Computed values

Crystal & Functional & Remark & Hole barrier from the film into the substrate [eV] & Electron barrier from the substrate into the film [eV] \\
\hline
C-type Gd$_2$O$_3$ (110) on a trigonal Te (10$\bar{1}$0) substrate & r2SCAN+rVV10 with HSE06 band edges & 4f levels left out & -2.18 & 2.79 \\